zinc blende beryllium monosulfide in F-43m, #216, (111) in-plane biaxial strain of -1% by HSE06 hybrid DFT -> computed E_g 4.09 eV [measured: unstrained BeS (F-43m): band gap = 5.5 eV]
CsRbKAt3 in C2/m, #12 by PBE0 -> computed E_g 4.55 eV
CsAlS2 in C2/c by evGW@r2SCAN -> computed E_g 6.06 eV
Sr2MnSnO6 in I4/m, on the lattice of Sr2TiSnO6 by HSE06 hybrid DFT -> computed E_g 1.71 eV
AuTlBr4 in C2/m, #12 by r2SCAN meta-GGA -> computed E_g 0.95 eV
CaSe2 in C2/m by HSE06 hybrid DFT -> computed E_g 0.99 eV
SrRhZn in P-6m2, #187 by mBEEF -> computed E_g 0.00 eV
MgCu2PbTe4 in I-42m by HSE06 hybrid DFT (remark: doubtful) -> computed E_g 0.21 eV